Computed values

At the DFT (r2SCAN) level, La8Ga2Bi in C2/m shows a calculated band-gap energy (incl. SOC) of 0.00 eV.
At the r²SCAN+U level, triclinic MgCoSn₂V₃(PO₄)₆ in P1 shows a Co atomic magnetic moment μ(Co) of -2.57 μB.
At the r²SCAN+U level, orthorhombic TlCuInF₆ in Imma shows a net magnetic moment μ of 0.00 Bohr magnetons per atom.
According to DFT (r2SCAN), monoclinic Ca₂NbMoO₆ in C2/m has a Weiss temperature of -325 K.
At the DFT (r2SCAN) level, tetragonal V₂Pt₉Al in P4/mmm shows a density of electronic states at εF of 0.61 per eV per atom.
At the DFT (r2SCAN) level, hexagonal Hf₆MnIn₂ in P-62m shows a largest on-site spin moment (sphere-integrated) of 2.44 μB.
At the hybrid DFT (HSE06) level, Pb6O(BO3)3F in Pbcm shows a calculated smallest valence-to-conduction band separation at the same k-point of 3.85 eV, a calculated band-gap energy (incl. SOC) of 3.67 eV and a calculated SOC-corrected minimum direct gap of 3.67 eV.
According to DFT (r2SCAN), monoclinic CaSeO₃ in P2₁/c has a hydrostatic pressure coefficient of the energy gap of -0.5 meV/GPa, a calculated slope of Eg versus the natural logarithm of volume of 0.03 eV, a calculated change in the smallest direct energy gap per unit volumetric strain of -1.91 eV and a bulk modulus (K) of 58.6 GPa.